r2SCAN+SOC predicts that hexagonal Cu₅Ag (space group P6̄2m) has a volume of 12.5 Å³/atom.
DFT (PBEsol) predicts that monoclinic AlCdLiS₃ (space group Cm) has a shear modulus (Hill average) of 19.26 GPa, a Young's modulus (Hill average) of 51.14 GPa, a Poisson's ratio (Hill average) of 0.328, a longitudinal speed of sound in a polycrystal of 4.856 km/s and a transverse speed of sound in a polycrystal of 2.459 km/s.
r2SCAN meta-GGA predicts that tetragonal Au₂Nb₂TaHf₃ (space group I4mm) has a density of 14.15 g/cm³, a mean distance to the nearest neighbour of 2.877 Å, a lattice constant a of 4.822 Å, a lattice constant c of 13.09 Å, a mean distance from Ta to its 14 nearest neighbours of 3.094 Å and a mean distance from Hf to its 14 nearest neighbours of 3.112 Å.
WC gives NbRh (space group P4/mmm) a density of states within about 0.2 eV of the Fermi level of 0.825 states/eV per atom and a mean Fermi velocity of 6.081 10⁵ m/s.
RPA@r2SCAN gives cubic IrNaAgKH₆ (space group F4̄3m) (remark: doubtful: the cell and its end members may not have kept one structure) an energy of mixing from K2NaIrH6 and Ag2NaIrH6 in the Fm-3m structure of 22.95 meV/atom.
TM predicts that tetragonal ZnPb₄TeSe₄ (space group I4/m) (remark: doubtful: it includes the strain energy of another functional's geometry) has a formation energy of -0.44 eV/atom.
SevenNet-l3i5+D3(BJ) (machine-learned potential) predicts that InSbF6 (space group C2/m) (+2.25% shear strain between [100] and [010]) has a shear stress of 0.066 GPa.
PET-OMat-S (machine-learned potential) predicts that monoclinic Pt₃Fe₂Mn (space group P2/m) (remark: not the ground state) has a shear modulus (Hill average) of 78.39 GPa, a Young's modulus (Hill average) of 205.1 GPa, a Poisson's ratio (Hill average) of 0.308, a longitudinal speed of sound in a polycrystal of 4.407 km/s, a transverse speed of sound in a polycrystal of 2.321 km/s and an elastic Debye temperature of 318.3 K.
In the lab, unstrained SnCu3 (phase not stated) shows a band gap of 0 eV (a metal, no gap). optB86b-vdW predicts that epsilon-SnCu₃ (space group Pmmn) (ε_biax = +0.8% in the (001) plane) has a calculated band gap of 0.00 eV.
DFT (PBEsol) gives tetragonal CuMgO₂ (space group P4/mmm) (remark: without LO-TO splitting) a highest zone-center phonon frequency of 716 cm-1.
DFT (PBEsol) gives cubic Au₃Cr (space group Pm3̄m) a lowest optical phonon at the zone centre (negative if imaginary) of 86.94 cm⁻¹.
PET-OMat-S (machine-learned potential) gives monoclinic Ag₂NaKC₄N₄ (space group P2/m) (under 2 GPa) (remark: without LO-TO splitting) a highest zone-center phonon frequency of 2187 cm-1.
HSE06+BSE predicts that trigonal Ta₂TiBaO₈ (space group P3̄m1) (with the lattice vectors of BaTiV₂O₈) has a binding energy of the lowest direct exciton of 0.885 eV and a refractive index at 589 nm with excitons of 2.085.
HSE06 hybrid DFT gives tetragonal ordered Sn₀.₂Si₀.₈ (space group I4̄m2) a lowest optical phonon at the zone centre (negative if imaginary) of 65.45 cm⁻¹.
MGGAC predicts that cubic HfMgF₆ (space group Fm3̄m) (remark: doubtful) has a mean electron effective mass of 5.91 m_e.
CHGNet 0.3.0 (machine-learned potential) gives orthorhombic Cu₂LiKBr₄ (space group I222) a volume of 28.2 Å³/atom.
r2SCAN+rVV10 predicts that tetragonal MgRbCsSe₂ (space group I4̄m2) has an onset of strong absorption (10 per μm) of 2.770 eV, a reflectance at 589 nm of 17.39 %, a refractive index at 589 nm of 2.427, an extinction coefficient at 589 nm of 0.094, a refractive index at 193 nm of 1.410 and an extinction coefficient at 193 nm of 1.162.
r2SCAN meta-GGA predicts that rhombohedral MoTa₃O₆ (space group R3) has a volume of 11.3 Å³/atom.
PET-OMat-S (machine-learned potential) gives monoclinic CSi₃ (space group C2/m) (remark: without LO-TO splitting) a highest zone-center phonon frequency of 786 cm-1.
HSE06 hybrid DFT predicts that LaRhGe3 (space group I4mm) has a density of states within about 0.2 eV of the Fermi level of 0.250 states/eV per atom.
DFT (PBEsol) gives orthorhombic tridymite (SiO₂) (space group C222₁) (under 3 GPa) a lowest optical phonon at the zone centre (negative if imaginary) of 56.09 cm⁻¹.
r2SCAN meta-GGA gives YNiSi (space group P4/nmm) a volume of 17.7 Å³/atom.
DFT (PBEsol) gives orthorhombic GaAgSr₂ (space group Amm2) a phonon-limited resistivity at 300 K of 36.3 μΩ cm.
r2SCAN meta-GGA gives famatinite Cu3SbS4 (space group I-42m) (+2% uniaxial strain along [100], other dimensions held) a lowest optical phonon at the zone centre (negative if imaginary) of 73.22 cm⁻¹.
PET-MAD-S 1.6 (machine-learned potential) gives tetragonal HgAg₂SiSe₄ (space group I4̄2m) (sheared by +6.75% between the [110] and [001] axes) (remark: without LO-TO splitting) a highest zone-center phonon frequency of 401 cm-1.
r2SCAN meta-GGA predicts that tetragonal VTa (space group P4/nmm) ((2+2) SL) has a resistivity times mean free path, ρλ (along c) of 5.513 10⁻¹⁶ Ω m².
r2SCAN meta-GGA gives rhombohedral IrKSe₂ (space group R3̄m) a lattice constant a of 3.880 Å, a lattice constant c of 21.11 Å, a density of 7.046 g/cm³ and a mean distance to the nearest neighbour of 2.711 Å.
HISS predicts that rhombohedral AlPtSr₂ (space group R3m) (uniaxial strain ε = -2% along [112̄0]) has a volume of 34.2 Å³/atom.
DFT (PBEsol) gives tetragonal NiAuFe (space group I4mm) a lowest optical phonon at the zone centre (negative if imaginary) of 114.1 cm⁻¹.
HSE06 hybrid DFT gives Ga4AsBi3 (space group P-43m) a Poisson's ratio (Hill average) of 0.248, a longitudinal speed of sound in a polycrystal of 3.544 km/s, a transverse speed of sound in a polycrystal of 2.052 km/s and an elastic Debye temperature of 219.3 K.
SCAN gives cubic SnOsVLi (space group F4̄3m) a formation energy of -0.29 eV/atom.
DFT (PBEsol) predicts that AlNbMo4 (space group P-3m1) has a density of states within about 0.2 eV of the Fermi level of 0.813 states/eV per atom, a shear modulus (Hill average) of 77.74 GPa, a Young's modulus (Hill average) of 209.1 GPa, an elastic constant C11 of 340.8 GPa, an elastic constant C12 of 188.7 GPa and an elastic constant C13 of 148.3 GPa.